First-principles data

With TASK, we obtain for C replacing O, with added H, close to the interface of the a-SiO2/a-InGaZnO4 heterostructure, model no. 2 (1.7 Å from interface 1 on the amorphous SiO2 side) (remark: one site in one model; one charge is only metastable; the passivant doesn't stay bonded at the defect; its depth differs with its charge; the same calculation in HSE06 missed its lab check) a +2/+1 CTL referenced to the VBM of amorphous InGaZnO4 of -0.09 eV.